First-principles data

[PET-OMAD-S (machine-learned potential)] Zn5Cd3Se4Te4 (R3m, #160): ΔEf = -0.46 eV per atom
[PET-OMAD-S (machine-learned potential)] AlIn2P2As (P3m1, #156): ΔEf = -0.28 eV per atom
[r²SCAN] Be2Hg3S5 (R3m, #160): ΔEf = -0.46 eV per atom
[r²SCAN] HfW2AlC2 (P63/mmc): ΔEf = -0.44 eV per atom
[PET-OMAD-S (machine-learned potential)] Zn6BeTe7 (R3, #146): ΔEf = -0.39 eV per atom
[PBEsol] Ru3MnSc2 (P-3m1, #164): ΔEf = -0.26 eV per atom
[r2SCAN+D3(BJ)] C2H9N4O4Bi (Cc, #9): ΔEf = -0.63 eV per atom
[rev-vdW-DF2] CuYP2Se6 (P-31c, #163): ΔEf = -0.51 eV per atom
[PBEsol] SrCu4Sb4 (I4/m): ΔEf = -0.07 eV per atom
[HSE06] LaSc3As4Se4 (Pm): ΔEf = -1.44 eV per atom
[r²SCAN] GaCo2Fe2 (R-3m, #166): ΔEf = -0.19 eV per atom
[PBEsol+D3(BJ)] InRbI4O12 (C2, #5) (remark: doubtful: it includes the strain energy of another functional's geometry): ΔEf = -0.68 eV per atom
[PET-OMat-S (machine-learned potential)] TiV3Sn2Ge2 (P3m1): ΔEf = -0.02 eV per atom
[PET-OMat-S (machine-learned potential)] ZnFe5 (P4/mmm, #123): ΔEf = 0.04 eV per atom
[OFR2] AlZnCo4Ti2 (P4/mmm, #123) (remark: doubtful: it includes the strain energy of another functional's geometry): ΔEf = -0.43 eV per atom
[r²SCAN] Mo4Ni (Fmmm): ΔEf = 0.05 eV per atom